Calculated properties

When orthorhombic CdInAsTe in Pmn2$_1$, No. 31 is calculated with r2SCAN, the electronic permittivity by r2SCAN is 10.41.
We ran DD-r²SCANH with spin-orbit coupling on trigonal NaSn$_2$F$_9$ in P$\bar{3}$c1, No. 165 and found that its excess of the least direct gap over the band gap by DD-r2SCANH is 0.00 eV.